formula & system & theory & remark & result \\
\hline
SiO2 (amorphous, 4.1 surface OH per nm²) & C atom (in C7H8OSi; bonded to 3 H and O) of the adsorbed product of the step O-H* + O-SiPh(OMe)2* → (O)2SiPh(OMe)* + MeOH (earlier: SiPh(OMe)3 binds at O-H and loses OMe as MeOH), adsorption density 0.69 nm⁻² & r²SCAN ΔSCF on r²SCAN+rVV10 geometries & its lab check passed, but had no case like this; one small patch, and a learned potential made the glass; the surface is metastable, as it has a lower form; the product may have lower forms & carbon 1s ionisation energy referred to the adsorbate-free surface's vacuum level after calibration against a single measured line 292.32 eV \\
hydroxylated monoclinic HfO2(-111), with 2.3 terminal OH and 2.3 bridging OH per nm² & C atom (in C12H14Hf; bonded to 3 C and Hf; C-C 1.41 to 1.49 Å, C-Hf 2.62 Å) of the adsorbed product of the step O-H* + O-Hf(MeCp)2(OMe)* → (O)2Hf(MeCp)2* + MeOH (earlier: Hf(MeCp)2Me(OMe) binds at O-H and loses Me as CH4), coverage 0.76 per nm² & HSE06 ΔSCF on r²SCAN+rVV10 geometries & its lab check passed, but had no case like this; the product may have lower forms & carbon 1s ionisation energy referred to the adsorbate-free surface's vacuum level after calibration against a single measured line 289.94 eV \\
H-terminated Si(111) (one H per top-layer Si atom) & C atom (in C3H9Si; bonded to 3 H and Si; one of 3 alike) of the adsorbed product of the step Si-H* + SiMe3(NMe2) → Si-SiMe3* + HNMe2, adsorption density 0.87 nm⁻² & r²SCAN ΔSCF on r²SCAN+rVV10 geometries & its lab check passed, but had no case like this; the product may have lower forms & carbon 1s ionisation energy referred to the adsorbate-free surface's vacuum level after calibration against a single measured line 288.73 eV \\
(0001) face of ruthenium with 25% of its hcp hollows filled by oxygen in a 2×2 superstructure & C atom (bonded to 3 H and Si; C-Si 1.89 Å) of intact adsorbed SiMe3(NEt2), adsorption density 0.99 nm⁻² & RPBE ΔSCF on r²SCAN+rVV10 geometries & its lab check passed, but had no case like this & C 1s core-level binding energy (CLBE, Fermi-level reference, aligned to one measured peak) 283.64 eV \\
bare RuAl(110) surface & C atom (bonded to 3 H and N; one of 4 alike) of intact adsorbed SiH2(NMe2)2, adsorption density 1.00 nm⁻² & RPBE ΔSCF on r²SCAN+rVV10 geometries & its lab check passed, but had no case like this; at best metastable, as a reacted form is lower & C 1s core-level binding energy (CLBE, Fermi-level reference, aligned to one measured peak) 285.12 eV \\
clean (110) surface of molybdenum & C atom (bonded to 3 H and C; one of 2 alike) of intact adsorbed iPrOH, adsorption density 0.89 nm⁻² & r²SCAN ΔSCF on r²SCAN+rVV10 geometries & the hole is probably overscreened in this small cell & C 1s core-level binding energy (CLBE, Fermi-level reference, aligned to one measured peak) 285.56 eV \\
bare anatase TiO2(101) & C atom (in C2H6N; bonded to 3 H and N; one of 2 alike) of the adsorbed product of the step SiMe3(NMe2) → SiMe3* + NMe2*, coverage 0.86 per nm² & PBEsol ΔSCF on r²SCAN+rVV10 geometries & its lab check passed, but had no case like this; the product may have lower forms & carbon 1s ionisation energy referred to the adsorbate-free surface's vacuum level after calibration against a single measured line 290.51 eV \\
clean (0001) surface of cobalt & C atom (bonded to 3 H and C) of intact adsorbed EtSH, adsorption density 1.19 nm⁻² & RPBE ΔSCF on r²SCAN+rVV10 geometries & its lab check passed, but had no case like this; at best metastable, as a reacted form is lower; the hole is probably overscreened in this small cell & C 1s core-level binding energy (CLBE, Fermi-level reference, aligned to one measured peak) 285.34 eV \\
bare a-InGaZnO4 surface & C atom (bonded to 3 H and N; one of 6 alike) of intact adsorbed ZrCp(NMe2)3, adsorption density 0.86 nm⁻² & r²SCAN ΔSCF on r²SCAN+rVV10 geometries & its lab check passed, but had no case like this; one small patch, and a learned potential made the glass; at best metastable, as a reacted form is lower & carbon 1s ionisation energy referred to the adsorbate-free surface's vacuum level after calibration against a single measured line 291.03 eV \\
Ir(111), with a quarter layer of O in fcc hollows (2×2) & C atom (bonded to H and 2 O) of intact adsorbed HCOOH, coverage 0.98 per nm² & RPBE ΔSCF on r²SCAN+rVV10 geometries & - & C 1s core-level binding energy (CLBE, Fermi-level reference, aligned to one measured peak) 287.35 eV \\
Si3N4(0001) (β phase, NH2: 6.0 nm⁻², NH: 6.0 nm⁻²) & C atom (in C2H7AlN; bonded to 2 H, C and Al) of the adsorbed product of the step N-AlEt2* + NH3 → N-AlEt(NH2)* + C2H6 (earlier: AlEt3 monomer binds at N-H and loses Et as C2H6), adsorption density 0.67 nm⁻² & r²SCAN ΔSCF on r²SCAN+rVV10 geometries & its lab check passed, but had no case like this; the product may have lower forms & carbon 1s ionisation energy referred to the adsorbate-free surface's vacuum level after calibration against a single measured line 287.42 eV \\
Al2O3 (amorphous, 7.2 surface OH per nm²) & C atom (in C3H7Cl2Si; bonded to 3 H and C) of reacted Si(nPr)Cl3 (split into C3H7Cl2Si (on O) and Cl (with no bond to the surface)), adsorption density 0.90 nm⁻² & PBEsol ΔSCF on r²SCAN+rVV10 geometries & its lab check passed, but had no case like this; one small patch, and a learned potential made the glass; the surface is metastable, as it has a lower form; other products may be lower & carbon 1s ionisation energy referred to the adsorbate-free surface's vacuum level after calibration against a single measured line 289.84 eV \\
NiSi(010) (clean surface, Pnma indexing, b = shortest axis) & C atom (bonded to 2 C and N; one of 2 alike) of intact adsorbed benzotriazole, adsorption density 0.89 nm⁻² & PBEsol ΔSCF on r²SCAN+rVV10 geometries & its lab check passed, but had no case like this; the thin slab distorts; the surface is metastable, as it has a lower form & C 1s core-level binding energy (CLBE, Fermi-level reference, aligned to one measured peak) 285.60 eV \\